DFT results

Within optB88-vdW//rev-vdW-DF2, the reaction MoH2Cp2* → MoHCp2* + H* on Mo(321) precovered with 6.6 CO per nm² (1.67 nm² cell) (remark: the same calculation in rev-vdW-DF2 missed its lab check on clean surfaces' barriers) is found to have an energy of the transition state relative to the gas-phase reactant of -2.92 eV and an energy of the transition state less that on the clean surface, both relative to the gas of 1.23 eV. the elementary step N2H4* ⟶ NH2NH* + H* on a Ru(10-15) surface precovered with trimethylenemethane, C(CH2)3, at 2.2 nm⁻² (1.35 nm² cell, tmm: trimethylenemethane) was studied in rev-vdW-DF2 (remark: this method missed its lab check on clean surfaces' barriers; the layer has a lower arrangement that the search missed; counts from the reactant's rearranged layer; the search may have missed a lower arrangement of the layer; any barrier to entering the layer is left out), where its energy of the transition state relative to the gas-phase reactant equals -1.21 eV. Within r2SCAN+rVV10//rev-vdW-DF2, the elementary step Si2H6_ad → 2 SiH3_ad on Rh(211) with a Cl precoverage of 5.6 × 10¹⁴ atoms/cm² (1.07 nm² cell) (remark: the same calculation in rev-vdW-DF2 missed its lab check on clean surfaces' barriers; the path may rise further; any barrier to entering the layer is left out; only an estimate, as no saddle converged; the slab's lower magnetic state isn't used; the top lies below the separated reactants or products) is found to have an energy of the transition state relative to the gas-phase reactant of -0.50 eV. HCHO* → HCO* + H* on Ir(111) already carrying 7.8 × 10¹⁴ CO/cm² (1.03 nm² cell) was studied in RPBE//rev-vdW-DF2 (remark: the layer rearranges into a higher form than its reference, and a lower one may exist; any barrier to entering the layer is left out; the saddle is mainly another motion than the bond's breaking), where its energy of the transition state relative to the gas-phase reactant equals 0.65 eV.